First-principles data

Within DFT-r2SCAN, the (001) surface of SmCuS2 (space group P21/c) (ending in half a plane of S over Cu, from the bulk band edges) (remark: 4f levels left out) is found to have an electron affinity (EA) of 3.88 eV.